Simulation summary

Calculations on Al(CH₃)ClI adsorbate on Al₃Ta(110), Al-terminated with detailed balance with unit sticking on optB88-vdW//rev-vdW-DF2 (remark: the same calculation in rev-vdW-DF2 missed its lab check on binding energies) yield a log10 of the desorption rate constant in s⁻¹ at 200 °C of -3.8, a log10 of the desorption rate constant in s⁻¹ at 300 °C of -0.1 and a log10 of the desorption rate constant in s⁻¹ at 400 °C of 2.5.

With detailed balance with unit sticking on r2SCAN+rVV10//rev-vdW-DF2, we obtain for SiCl3I adsorbed on Co/Si-terminated CoSi(100) (remark: the same calculation in rev-vdW-DF2 missed its lab check on binding energies; the slab's lower magnetic state isn't used) a log10 of the desorption rate constant in s⁻¹ at 200 °C of 5.2, a log10 of the desorption rate constant in s⁻¹ at 300 °C of 7.1 and a log10 of the desorption rate constant in s⁻¹ at 400 °C of 8.5.

Calculations on Al(C2H5)2(acac) adsorbed on Al-terminated θ-CuAl2(001) (acac: acetylacetonate) with detailed balance with unit sticking on rev-vdW-DF2 (remark: this method missed its lab check on binding energies) yield a log10 of the desorption rate constant in s⁻¹ at 200 °C of -0.8, a log10 of the desorption rate constant in s⁻¹ at 300 °C of 2.9 and a log10 of the desorption rate constant in s⁻¹ at 400 °C of 5.5.

With detailed balance with unit sticking on RPBE//rev-vdW-DF2, we obtain for SiH₃OC(CH₃)(CHC(CH₃)(O))(ads) on Mo(110) (remark: the same calculation in rev-vdW-DF2 missed its lab check on binding energies; a lower, chelated state may have been missed; some starts fell apart, so it may be short-lived) a log10 of the desorption rate constant in s⁻¹ at 200 °C of -5.6, a log10 of the desorption rate constant in s⁻¹ at 300 °C of -1.1 and a log10 of the desorption rate constant in s⁻¹ at 400 °C of 2.0.

Calculations on SiCl₄/IrSi(011), Si-terminated, axes b < a < c with detailed balance with unit sticking on rev-vdW-DF2 (remark: this method missed its lab check on binding energies) yield a log10 of the desorption rate constant in s⁻¹ at 200 °C of 11.6, a log10 of the desorption rate constant in s⁻¹ at 300 °C of 12.3 and a log10 of the desorption rate constant in s⁻¹ at 400 °C of 12.6.

Calculations on H₂O* on Cu(111) with detailed balance with unit sticking on r2SCAN+rVV10//rev-vdW-DF2 (remark: the same calculation in rev-vdW-DF2 missed its lab check on binding energies) yield a log10 of the desorption rate constant in s⁻¹ at 200 °C of 10.2, a log10 of the desorption rate constant in s⁻¹ at 300 °C of 10.8 and a log10 of the desorption rate constant in s⁻¹ at 400 °C of 11.3.

Calculations on OCHCHCO* on Co(0001) with detailed balance with unit sticking on optB88-vdW//rev-vdW-DF2 (remark: the same calculation in rev-vdW-DF2 missed its lab check on binding energies) yield a log10 of the desorption rate constant in s⁻¹ at 200 °C of -1.9, a log10 of the desorption rate constant in s⁻¹ at 300 °C of 1.7 and a log10 of the desorption rate constant in s⁻¹ at 400 °C of 4.2.

Calculations on CH₃CH(CH₃)CH(CH₃)CH₃ on Ru/Si-terminated RuSi(110) (CsCl prototype) with detailed balance with unit sticking on rev-vdW-DF2 (remark: this method missed its lab check on binding energies) yield a log10 of the desorption rate constant in s⁻¹ at 200 °C of 10.3, a log10 of the desorption rate constant in s⁻¹ at 300 °C of 11.3 and a log10 of the desorption rate constant in s⁻¹ at 400 °C of 12.0.

With detailed balance with unit sticking on r2SCAN+rVV10//rev-vdW-DF2, we obtain for CH₃C(CH₂)OH adsorbate on CoSi₂(111), Si-terminated (remark: the same calculation in rev-vdW-DF2 missed its lab check on binding energies) a log10 of the desorption rate constant in s⁻¹ at 200 °C of 6.6, a log10 of the desorption rate constant in s⁻¹ at 300 °C of 8.3 and a log10 of the desorption rate constant in s⁻¹ at 400 °C of 9.5.

With detailed balance with unit sticking on rev-vdW-DF2, we obtain for PF₃/MoSi₂(10-11) (hexagonal phase, Si termination) (remark: this method missed its lab check on binding energies) a log10 of the desorption rate constant in s⁻¹ at 200 °C of 6.4, a log10 of the desorption rate constant in s⁻¹ at 300 °C of 8.2 and a log10 of the desorption rate constant in s⁻¹ at 400 °C of 9.4.

Calculations on SiI₃CH₃* on Si-terminated TiSi(210) (cell axes b < c < a) with detailed balance with unit sticking on optB88-vdW//rev-vdW-DF2 (remark: the same calculation in rev-vdW-DF2 missed its lab check on binding energies; an adsorbate has partly split; some starts fell apart, so it may be short-lived) yield a log10 of the desorption rate constant in s⁻¹ at 200 °C of -3.6, a log10 of the desorption rate constant in s⁻¹ at 300 °C of -0.1 and a log10 of the desorption rate constant in s⁻¹ at 400 °C of 2.4.

With detailed balance with unit sticking on r2SCAN+rVV10//rev-vdW-DF2, we obtain for CH3CHCH2 adsorbed on Ru(0001) (remark: the same calculation in rev-vdW-DF2 missed its lab check on binding energies) a log10 of the desorption rate constant in s⁻¹ at 200 °C of -1.1, a log10 of the desorption rate constant in s⁻¹ at 300 °C of 2.2 and a log10 of the desorption rate constant in s⁻¹ at 400 °C of 4.4.

With detailed balance with unit sticking on rev-vdW-DF2, we obtain for Ti(C₆H₆)₂(ads) on TiN(100) with N/Ti termination (remark: this method missed its lab check on binding energies) a log10 of the desorption rate constant in s⁻¹ at 200 °C of 7.5, a log10 of the desorption rate constant in s⁻¹ at 300 °C of 9.1 and a log10 of the desorption rate constant in s⁻¹ at 400 °C of 10.2.

Calculations on CH₃* on Rh(111) with detailed balance with unit sticking on RPBE//rev-vdW-DF2 (remark: the same calculation in rev-vdW-DF2 missed its lab check on binding energies) yield a log10 of the desorption rate constant in s⁻¹ at 200 °C of 2.0, a log10 of the desorption rate constant in s⁻¹ at 300 °C of 4.5 and a log10 of the desorption rate constant in s⁻¹ at 400 °C of 6.2.

Calculations on cyclo[CH₂CH₂CH₂CHCH]* on Al/Sc-terminated Al₃Sc(111) with detailed balance with unit sticking on rev-vdW-DF2 (remark: this method missed its lab check on binding energies) yield a log10 of the desorption rate constant in s⁻¹ at 200 °C of 9.1, a log10 of the desorption rate constant in s⁻¹ at 300 °C of 10.6 and a log10 of the desorption rate constant in s⁻¹ at 400 °C of 11.6.

With detailed balance with unit sticking on rev-vdW-DF2, we obtain for cyclo[CH(SiCl3)CHCHCHCH] adsorbed on Si-terminated C49-TiSi2(021) (axes a < c < b) (remark: this method missed its lab check on binding energies) a log10 of the desorption rate constant in s⁻¹ at 200 °C of 7.0, a log10 of the desorption rate constant in s⁻¹ at 300 °C of 9.1 and a log10 of the desorption rate constant in s⁻¹ at 400 °C of 10.5.

Calculations on adsorbed SiCl₂I₂ on Si-terminated tetragonal WSi₂(112) with detailed balance with unit sticking on r2SCAN+rVV10//rev-vdW-DF2 (remark: the same calculation in rev-vdW-DF2 missed its lab check on binding energies; an adsorbate has partly split) yield a log10 of the desorption rate constant in s⁻¹ at 200 °C of -0.3, a log10 of the desorption rate constant in s⁻¹ at 300 °C of 2.5 and a log10 of the desorption rate constant in s⁻¹ at 400 °C of 4.5.

Calculations on MoI3 adsorbed on Si-terminated Mo5Si3(110) with detailed balance with unit sticking on optB88-vdW//rev-vdW-DF2 (remark: the same calculation in rev-vdW-DF2 missed its lab check on binding energies) yield a log10 of the desorption rate constant in s⁻¹ at 200 °C of -40.2, a log10 of the desorption rate constant in s⁻¹ at 300 °C of -29.9 and a log10 of the desorption rate constant in s⁻¹ at 400 °C of -22.6.

With detailed balance with unit sticking on optB88-vdW//rev-vdW-DF2, we obtain for SiH₃OCH₃ adsorbate on TaSi₂(10-12), Si-terminated (remark: the same calculation in rev-vdW-DF2 missed its lab check on binding energies) a log10 of the desorption rate constant in s⁻¹ at 200 °C of 6.0, a log10 of the desorption rate constant in s⁻¹ at 300 °C of 7.9 and a log10 of the desorption rate constant in s⁻¹ at 400 °C of 9.3.

Calculations on Rh(C2H4)2Cp adsorbed on Si-terminated MnP-type RhSi(011) (axes b < a < c) with detailed balance with unit sticking on r2SCAN+rVV10//rev-vdW-DF2 (remark: the same calculation in rev-vdW-DF2 missed its lab check on binding energies) yield a log10 of the desorption rate constant in s⁻¹ at 200 °C of 6.9, a log10 of the desorption rate constant in s⁻¹ at 300 °C of 8.8 and a log10 of the desorption rate constant in s⁻¹ at 400 °C of 10.1.

With detailed balance with unit sticking on optB88-vdW//rev-vdW-DF2, we obtain for CH₃CCH* on Ir(111) (remark: the same calculation in rev-vdW-DF2 missed its lab check on binding energies) a log10 of the desorption rate constant in s⁻¹ at 200 °C of -12.6, a log10 of the desorption rate constant in s⁻¹ at 300 °C of -7.4 and a log10 of the desorption rate constant in s⁻¹ at 400 °C of -3.7.

Calculations on CH3 adsorbed on Al-terminated γ-TiAl(110) with detailed balance with unit sticking on RPBE//rev-vdW-DF2 (remark: the same calculation in rev-vdW-DF2 missed its lab check on binding energies) yield a log10 of the desorption rate constant in s⁻¹ at 200 °C of -0.3, a log10 of the desorption rate constant in s⁻¹ at 300 °C of 2.3 and a log10 of the desorption rate constant in s⁻¹ at 400 °C of 4.2.

With detailed balance with unit sticking on optB88-vdW//rev-vdW-DF2, we obtain for CoCp2 adsorbed on Al/Co-terminated CoAl(110) (remark: the same calculation in rev-vdW-DF2 missed its lab check on binding energies; the program warned about an electronic state) a log10 of the desorption rate constant in s⁻¹ at 200 °C of 5.7, a log10 of the desorption rate constant in s⁻¹ at 300 °C of 8.0 and a log10 of the desorption rate constant in s⁻¹ at 400 °C of 9.5.

Calculations on AlCp adsorbed on Al/Ni-terminated NiAl(110) with detailed balance with unit sticking on r2SCAN+rVV10//rev-vdW-DF2 (remark: the same calculation in rev-vdW-DF2 missed its lab check on binding energies) yield a log10 of the desorption rate constant in s⁻¹ at 200 °C of -13.4, a log10 of the desorption rate constant in s⁻¹ at 300 °C of -8.3 and a log10 of the desorption rate constant in s⁻¹ at 400 °C of -4.7.